{"formula": "GaAs", "case": "(Ga_As–Te_As) defect complex, charge -1, atom: As with 4 Ga at 2.43 to 2.48 Å, 4.0 Å from the defect", "xc": "DFT (r2SCAN)", "ground-state Bader charge of As [e]": -0.67, "change in As Bader charge relative to the perfect crystal [e]": 0.00}